| formula | symmetry | functional | bulk modulus [GPa] |
|---|---|---|---|
| TiTa6W5 | Immm | PET-OMat-S (machine-learned potential) | 218 |
| PtCuAg4 | C2/m | PET-OMAD-S (machine-learned potential) | 139 |
| SrCa2In2As4 | C2/m | PET-OMat-S (machine-learned potential) | 34 |
| LaAu3 | P63/mmc | DFT (PBEsol) | 96 |
| AlGa5P2As4 | C2/m | DFT (PBEsol) | 87 |
| NiIn2 | Fm-3m | r2SCAN meta-GGA | 92 |
| PdNi4Cu4 | I4/mmm | EAM (force field) | 130 |
| Ga3NPSb | Imm2 | PET-MAD-S 1.6 (machine-learned potential) | 84 |
| Ti4AuAsN2 | P-6m2 | SevenNet-l3i5 (machine-learned potential) | 141 |
| Ag3Cu7 | P4mm | MEAM (force field) | 135 |
| Ag7Cu | Cmmm | PET-OMat-S (machine-learned potential) | 90 |
| MgZr3Pt2PdAl2 | Amm2 | DFT (PBEsol) | 145 |
| YSc2Al3N6 | P2/m | PET-MAD-S 1.6 (machine-learned potential) | 177 |
| Y2Pt2Ga2Sn | P1 | PET-MAD-S 1.6 (machine-learned potential) | 102 |
| Ag2GeTe3 | Imm2 | SevenNet-0 (machine-learned potential) | 37 |
| MgYZn2In | F222 | MACE-MPA-0 (machine-learned potential) | 65 |